With PBE, we obtain for Fe2Co2Ni [R3m] (-4.5% biaxial strain in the (0001) plane) an ε$_{zz}$ (z normal to the (0001) plane) of 2.141 %.
With PBEsol, we obtain for HfMoCN [P3m1] (-1% biaxial strain in the (0001) plane) an ε$_{zz}$ (z normal to the (0001) plane) of 0.331 %.